First-principles data

Formula & Space group & System & Method & Remark & Result \\
\hline
SiMe4 adsorbed on Si(100)-(2×1), with one F on each dimer atom & - & molecular adsorbate, areal density 0.85 nm⁻² & rev-vdW-DF2//r²SCAN+rVV10 & not checked against measurements & adsorption energy (negative if bound) -0.25 eV \\
amorphous In-Ga-Zn-O (In:Ga:Zn = 3:1:2) & - & In atom (bonded to 6 O; 3.27 Å from the defect) at interstitial H (charge -1; as H on metal; nearest metals In at 1.7 Å, In at 3.1 Å, In at 3.3 Å, Ga at 3.6 Å and Zn at 3.7 Å) & DFT (r2SCAN) & not checked against measurements; a learned potential made the glass; usually not the lowest form at this charge; without the cell's charged background, about 0.2 eV higher per unit of positive charge; with the core hole its sign may differ & initial-state In 1s binding-energy shift (relative to its element's mean in the defect-free film) 0.07 eV; initial-state In 1s binding-energy shift (relative to the same atom without the defect) -0.09 eV \\
amorphous oxide of In and Ga in the atomic ratio 3:1 & - & O atom (bonded to 3 In and 1 Ga; 2.81 Å from the defect) at an O vacancy holding one H (charge +1; as H on metal; the missing O was bonded to 3 In and 1 Ga; nearest metals Ga at 1.8 Å, In at 2.3 Å, In at 2.4 Å, In at 2.8 Å and In at 3.7 Å) & DFT (r2SCAN) & such values missed their lab check; a learned potential made the glass & quadrupole coupling C_Q of ¹⁷O 2.66 MHz; field-gradient asymmetry η 0.51 \\
N_O defect in amorphous In₂O₃ & - & charge -1, as a nitride ion, with N bonded to In at 2.07 Å, In at 2.13 Å, In at 2.17 Å, In at 2.27 Å & DFT (r2SCAN) & a learned potential made the glass & highest harmonic wavenumber of the defect's atoms, with the host held 621 cm-1; Bader charge of that N -1.49 e \\
amorphous In-Ga-Zn-O (In:Ga:Zn = 2:1:2) & - & Zn atom (bonded to 4 O; 2.47 Å from the defect) at interstitial H (charge -1; as H on metal; nearest metals Zn at 1.6 Å, In at 2.1 Å, Zn at 2.5 Å, Ga at 2.5 Å and Zn at 3.2 Å) & HSE06 on r²SCAN geometries & such values missed their lab check; a learned potential made the glass; usually not the lowest form at this charge; includes a lasting rearrangement of the glass & quadrupole coupling C_Q of ⁶⁷Zn -13.8 MHz \\
a-SiO₂ surface, OH coverage 4.1 nm⁻² & - & etch step (*O)2Si(OH)2 + H2O(g) → (*O)Si(OH)3 + *OH (H2O breaking the Si-O back bond, with a neighbouring group of the surface as the proton's relay), four-coordinate silicon site, initial bond distances to oxygen 1.60, 1.63, 1.64 and 1.64 Å, 1.45 nm² cell & HSE06-D3(BJ)//r²SCAN+rVV10 & r2SCAN+rVV10 missed its lab check on barriers; a higher saddle may lie on the way; one patch of a glass that a learned potential made; one site of one small amorphous model; the surface is metastable, as it has a lower form & activation barrier (from the adsorbed state) 2.36 eV; transition-state energy (relative to the separated reactants) 1.71 eV; reverse barrier 1.85 eV \\
pair of neutral Ca and Fe atoms in vacuum & - & lowest electronic state found, positive when Fe carries the partial positive charge & scalar-relativistic r²SCAN & - & dipole moment (0.2 Å apart) 1.54 D; dipole moment (0.25 Å apart) -3.41 D; dipole moment (0.3 Å apart) -3.29 D; dipole moment (0.35 Å apart) -3.38 D; dipole moment (0.4 Å apart) -3.45 D; dipole moment (0.45 Å apart) -3.45 D \\
single Cu adatom on 1.5% biaxially tensile-strained Ru(0001) & - & - & r²SCAN+rVV10 & not checked against measurements & hopping diffusion barrier in the easiest direction 0.137 eV \\
elementary step CoH* + H* → Co* + H₂* on CoSi₂(111) with Si termination & - & - & harmonic transition-state theory on RPBE//rev-vdW-DF2 & probably too high; only an estimate, as no saddle converged & log10 of the forward rate constant in s⁻¹ (200 °C, per site at unit coverages) 11.5; log10 of the forward rate constant in s⁻¹ (300 °C, per site at unit coverages) 12.3; log10 of the forward rate constant in s⁻¹ (400 °C, per site at unit coverages) 12.9; log10 of the backward rate constant in s⁻¹ (300 °C, per site at unit coverages) 12.3 \\
Si₃₀C₁₀O₅₅H₃₀ supercell representing OSG (SiCOH) with 1 terminal methyl per 3 Si & - & reaction Si-CH3 + H2O → Si-OH + CH4 of one molecule with one Si-CH3 bond, lowest identified by screening such bonds & PBE0-D3(BJ) on r²SCAN+rVV10 geometries & the same calculation in r2SCAN+rVV10 missed its lab check on reaction energies; the glass is a bond-switching model & reaction energy (from the free gas and the empty glass, with the by-product removed to the gas, negative if favourable) -1.30 eV \\
gaseous IrF3⁻ & - & quartet, anion of: iridium trifluoride & ωB97X-D3(BJ) & a ground state's spin is unsure & harmonic wavenumber (mode 1 of 6 in ascending order) 115 cm-1; harmonic wavenumber (mode 2 of 6 in ascending order) 162 cm-1; harmonic wavenumber (mode 3 of 6 in ascending order) 171 cm-1; harmonic wavenumber (mode 4 of 6 in ascending order) 432 cm-1; harmonic wavenumber (mode 5 of 6 in ascending order) 569 cm-1; harmonic wavenumber (mode 6 of 6 in ascending order) 596 cm-1 \\
c-boron nitride & - & iron on the boron site (Fe_B), most stable geometry for each charge state & hybrid DFT (HSE06) & not checked against measurements & relaxation volume (charge +1, Fermi level at the valence band top) 7.5 Å³; relaxation volume (charge +1, Fermi level at the conduction band bottom) 8.0 Å³; slope of the formation energy with tensile biaxial strain in the (001) plane (charge +1, Fermi level at the valence band top) -295 meV/%; slope of the formation energy with tensile strain under uniaxial stress along [110] (charge +1, Fermi level at the valence band top) -149 meV/% \\
beta-silicon nitride & - & manganese on the silicon site (Mn_Si), charge 0, spin 3/2, about Cs symmetry, nucleus: Si with 4 N at 1.72 to 1.73 Å, 3.03 Å from the atom with the most spin & hybrid DFT (HSE06) & - & net spin on the atom (in its Voronoi cell) 0.007 electrons; net s spin on the atom (in its PAW sphere) 0.001 electrons; net p spin on the atom (in its PAW sphere) 0.002 electrons; net d spin on the atom (in its PAW sphere) 0.002 electrons \\
gaseous TiCl2(OEt)⁻ & - & triplet, anion of: dichloro(ethoxo)titanium & ωB97X-D3(BJ) & - & zero-point energy 1.945 eV \\
gaseous MoMeCl & - & name: chloro(methyl)molybdenum & r²SCAN-D4//ωB97X-D3(BJ) & not checked against measurements & vertical ionization energy 8.24 eV; adiabatic ionization energy 8.08 eV; vertical electron affinity 0.62 eV; adiabatic electron affinity 1.42 eV; anion vertical detachment energy 2.41 eV \\
pair of neutral N and Tl atoms in vacuum & - & lowest electronic state found, positive when Tl carries the partial positive charge & scalar-relativistic r²SCAN & - & dipole moment (1.8 Å apart) 2.47 D; dipole moment (2 Å apart) 3.10 D \\
CF₃ + NF₂ dissociation channel of the isolated CF₃NF₂ molecule & - & parent molecule: pentafluoromethylamine & CCSD(T)//ωB97X-D3(BJ) & not checked against measurements & bond dissociation energy at 0 K 2.74 eV \\
amorphous In-Ga-Zn-O (In:Ga:Zn = 1:3:2) & - & In atom (bonded to 5 O; 3.90 Å from the defect) at interstitial H (charge -1; as a hydroxyl; nearest metals Zn at 2.4 Å, Zn at 2.5 Å, Ga at 2.5 Å, Zn at 2.8 Å and In at 3.1 Å) & HSE06 on r²SCAN geometries & such values missed their lab check, which had only other elements; a learned potential made the glass; metals trap two of the electrons, and in HSE06 such forms are almost never as stable as charge +1; includes a lasting rearrangement of the glass & quadrupole coupling C_Q of ¹¹⁵In -258 MHz \\
(0001)-oriented wurtzite-phase ZnO, surface-hydroxylated to 5.6 bridging OH groups/nm² & - & surface Zn atom (bonded to 3 O, and to O of the adsorbate; 1.4 Å below the adsorbate-free surface's top heavy atom) beside the adsorbed product of the step O-InMe2* + H2O → O-InMe(OH)* + CH4 (earlier: InMe3 binds at O-H and loses Me as CH4), adsorbed at a surface density of 0.92 × 10¹⁴ per cm² & r²SCAN ΔSCF on r²SCAN+rVV10 geometries & its lab check passed, but had no case like this; the slab has an unscreened polarization field; the slab's own field lowers the top's lines by roughly 0.2 eV against the substrate's; its calibration, in a metal, may not carry over; the product may have lower forms & core-level Zn 2p3/2 binding energy (from the vacuum level of the adsorbate-free surface, calibrated to one measured line) 1024.01 eV \\
Br-doped β-Ga₂O₃ (C2/m, 2.78% of O sites substituted, 1.6×10²¹ cm⁻³) & - & periodic array of neutral dopants, site beside 3 Ga (1 of them tetrahedral), at the undoped r2SCAN lattice & DFT (r2SCAN) & not checked against measurements; forms that distort the whole host were lower & change from spin-orbit coupling in the Fermi level's depth in the band (undoped host with as many electrons in rigid bands) 0.000 eV \\
Ge-doped monoclinic ZrO₂ (P21/c) with 6.25% of cation sites substituted & - & polar-phase (001) in-plane lattice, ε∥ = +1%, this phase in its lowest-energy epitaxial orientation, single quasirandom Zr₃₀Ge₂O₆₄ supercell & r²SCAN+rVV10 & not checked against measurements & mean static permittivity (at fixed strain) 19.6; static permittivity normal to the film (at fixed strain, with its long axis in the film's plane and its twofold axis in the film's plane) 22.5; mean optical permittivity 4.83; lowest principal static permittivity (at fixed strain) 16.5; middle principal static permittivity (at fixed strain) 19.7; highest principal static permittivity (at fixed strain) 22.5 \\
gas-phase dissociation tBu⁺ → CMe2 + CH3⁺ & - & parent molecule: tert-butyl radical & ωB97M-V//ωB97X-D3(BJ) & not checked against measurements; a ground state's spin is unsure & dissociation energy at 0 K 7.07 eV \\
gas-phase reaction WF5(NH2) → WF5 + NH2 & - & - & PBE0-D3(BJ) & - & W-N distance to the leaving ligand in the reactant 1.930 Å; total Wiberg-Mayer bond order to the leaving ligand 1.12; relaxed force constant of the bond that breaks 444 N/m; Bader charge on the leaving ligand in the reactant -0.34 e; electronic dissociation energy to unrelaxed fragments 432 kJ/mol \\
amorphous HfO2 with 6.7 OH per nm² & - & reaction Hf(NMe2)4 → HfC8H24N4(H)* (in which the surface's O-H bond parts, with what it took from the surface in brackets; Hf(NMe2)4 = tetrakis(dimethylamido)hafnium) at a full inhibitor layer of bis(dimethylamino)dimethylsilane (bound by SiMe2(NMe2)2 + H* → SiC4H12N* + C2H7N; 1.7 per nm²), 1.19 nm² cell & ωB97M-V//r²SCAN+rVV10 & not checked against measurements; one patch of a glass that a learned potential made & transition-state energy (relative to the separated reactants) -0.38 eV; activation barrier (from the adsorbed state) 0.67 eV; shift of the transition-state energy by the inhibitor (inhibited less uninhibited surface, each at its best site) 2.27 eV \\
the reaction CHNH2* → CNH2* + H* on Cu(111) & - & - & harmonic transition-state theory on r²SCAN+rVV10//rev-vdW-DF2 & the same calculation in rev-vdW-DF2 missed its lab check on barriers & log10 of the forward rate constant in s⁻¹ (200 °C) 6.8; log10 of the forward rate constant in s⁻¹ (300 °C) 7.8; log10 of the forward rate constant in s⁻¹ (400 °C) 8.6; log10 of the backward rate constant in s⁻¹ (300 °C, per site at unit coverages) 7.1 \\
IGZO (InGaZnO₄) & P2/m, monoclinic & nitrogen interstitial (Nᵢ), Ga and Zn ordered in rows, charge +2, spin 1/2, about Cs symmetry, nucleus: N with 2 O at 1.33 to 1.36 Å and 1 In at 2.20 Å, part of the defect and with the most spin & r²SCAN on HSE06 geometries & - & quadrupole coupling eQVzz/h of ¹⁴N 5.23 MHz; net spin on the atom (in its Voronoi cell) 0.660 electrons \\
Pca2₁ HfO₂ with La on 6.25% and Ta on 6.25% of the cation sites & - & mechanically free, single Hf₂₈La₂Ta₂O₆₄ SQS, monodomain, long axis as 1, polarization as 3, sign of P taken from the fluorite reference & hybrid DFT (HSE06) & not checked against measurements & elastic constant C11 334 GPa; elastic constant C22 402 GPa; elastic constant C33 390 GPa; elastic constant C23 133 GPa; elastic constant C13 98 GPa; elastic constant C12 132 GPa \\
aqueous cleavage of the Si-N bond of SiF3-N(SiH3)2 (a cluster model of silicon nitride) by NH2OH (by its O) & - & 3 extra explicit H2O, [etchant] = 1 M, associative pathway & r²SCAN-D4/SMD//B3LYP-D4 & this method missed its lab check & Gibbs energy of the third intermediate relative to the separated reactants (adduct, 25 °C) 12.9 kJ/mol; Gibbs energy of the fourth transition state relative to the separated reactants (Si-N breaks, 25 °C) 20.1 kJ/mol; Gibbs energy of the product complex relative to the separated reactants (25 °C) -45.8 kJ/mol \\
w-Al₀.₇₅Sc₀.₂₅N:Y with Y at 4.17% of cation sites & - & zero stress, single Al₃₄Sc₁₂Y₂N₄₈ SQS, monodomain state & hybrid DFT (HSE06) & not checked against measurements & elastic constant C11 316 GPa; elastic constant C12 146 GPa; elastic constant C13 129 GPa; elastic constant C33 237 GPa; elastic constant C44 102 GPa \\
amorphous In-Ga-Zn-O (In:Ga:Zn = 1:4:1) & - & Zn atom (neighbours O at 1.95, 2.01, 2.05 and 2.26 Å; nearest metal Ga at 2.81 Å; 1.78 Å from the defect) at an O vacancy (charge +1; the missing O was bonded to 2 Ga and 1 Zn; nearest metals Zn at 1.8 Å, Ga at 1.8 Å, Ga at 2.3 Å, Zn at 3.5 Å and In at 3.6 Å) & LAK on r²SCAN geometries & not checked against measurements; a learned potential made the glass; the isotropic part lacks core polarization; this form is never the stable one in HSE06 & isotropic ⁶⁷Zn hyperfine coupling 137 MHz; principal ⁶⁷Zn hyperfine value (smallest in size) 126 MHz; principal ⁶⁷Zn hyperfine value (middle in size) 128 MHz; principal ⁶⁷Zn hyperfine value (largest in size) 157 MHz \\
one Al atom on free-standing monolayer h-BN with a six-atom hole (one ring) whose 6 rim atoms each carry one H & - & where it lands & r²SCAN+rVV10 & this method missed its lab check & distance from the sheet's mid-plane 2.09 Å \\
pair of neutral Rb and Bi atoms in vacuum & - & lowest-energy electronic solution found, vs. two non-interacting atoms & scalar-relativistic CCSD(T) & not checked against measurements & interaction energy (0.45 Å apart) 5078.3 eV; interaction energy (0.5 Å apart) 3631.9 eV; interaction energy (0.6 Å apart) 1999.3 eV; interaction energy (0.7 Å apart) 1184.8 eV; interaction energy (0.8 Å apart) 724.3 eV; interaction energy (0.9 Å apart) 452.1 eV \\